Simulation summary

wurtzite gallium(III) nitride in P63mc, cadmium dopant on a gallium site neighboring an arsenic dopant on a nitrogen site (CdGa–AsN), charge 0, spin 1/2, about Cs symmetry, nucleus: Cd with 3 N at 2.12 to 2.13 Å and 1 As at 2.47 Å, part of the defect, 2.47 Å from the atom with the most spin by r2SCAN on HSE06 geometries (remark: the isotropic part lacks core polarization) → isotropic ¹¹¹Cd hyperfine coupling a 243 MHz, axial ¹¹¹Cd hyperfine coupling b (A∥ = a + 2b) -71.8 MHz